r²SCAN run on Ti7Cr6 (C2/m) finished: volume = 15 Å³ per atom